BLYP run on In4GaAlN3As3 (space group Cm, #8) finished: density of states within about 0.4 eV of the Fermi energy = 0.175 states/eV per atom
HSE06 hybrid DFT run on ordered Cs0.6Li0.4Br (space group Imm2, #44) finished: calculated largest energy gap near the Fermi level = 5.503 eV, calculated E_gap (HOMO-LUMO) = 5.503 eV
r2SCAN meta-GGA run on Zn2Ge3O8 (space group C2/m, #12), (1 0 0) slab, 9.6-Å-thick slab finished: calculated minimum vertical band gap = 3.332 eV
DFT (PBEsol) run on Ti4CuZn, (110) slab, ~10 Å thick finished: density of states within about 0.2 eV of the Fermi energy = 1.322 states/eV per atom
HSEsol run on ScHf4N4 (space group I4/m, #87), neutral V_N center, simulation box of 36 atoms finished: density of states within about 0.4 eV of the Fermi energy = 0.310 states/eV per atom
HSE06 hybrid DFT run on Cs2Hg3Ge2S8 (space group P-1, #2) finished: average volume per atom = 31 Å³ per atom
HSE06 hybrid DFT run on RhNiAl2, (110) slab, ~12 Å thick finished: calculated band-gap energy = 0.0 eV
PET-OMat-S (machine-learned potential) run on ordered Ga0.25Al0.75As0.625Sb0.375 (space group Cm, #8), neutral As_Ga center (next to 2 As and 2 Sb), relative to the pure elements, supercell of 32 atoms finished: E_f = 1.4 eV
r2SCAN meta-GGA run on ScAgTiSeS3 (space group C2/m, #12) finished: formation energy referenced to the Imma phases of ScAgTiS4 and ScAgTiSe4 = 8.950 meV per atom
rev-vdW-DF2 run on ordered Mg0.5Zn1.5Pt3Si (space group R3m, #160) (remark: doubtful: it includes the strain energy of another functional's geometry) finished: formation energy from the elements = -0.5 eV/atom
MACE-MPA-0 (machine-learned potential) run on La3SnO (space group R-3m, #166), Cl_O center, 1 out of 7 finished: ΔE_sub = 4.0 eV
DFT (PBEsol) run on In5Ga2N7 (space group I-4m2) finished: shear modulus (VRH average) = 62.67 GPa, Young's modulus (Voigt–Reuss–Hill average) = 164.7 GPa, elastic modulus C11 = 251.3 GPa, elastic modulus C12 = 65.66 GPa, elastic modulus C13 = 124.1 GPa
r2SCAN meta-GGA run on Co2Cu3 (space group C2/m) finished: magnetization M = 0.7 μ_B/atom
HSE06 hybrid DFT run on B4CO4, (110) slab, thickness ≈ 12 Å, indices referred to the ordered cell, Se substituted for the outermost O finished: ionization potential (IP) = 5.9 eV
HSE06 hybrid DFT run on SnAt2 (space group P63mc, #186), two-dimensional crystal, 1-layer (remark: doubtful: it includes the strain energy of another functional's geometry) finished: formation energy from the elements = -0.8 eV/atom
DFT (PBEsol) run on PtAg (space group P-3m1, #164), (0001) slab, 9.5-Å-thick slab finished: E_surf = 1.2 J m-2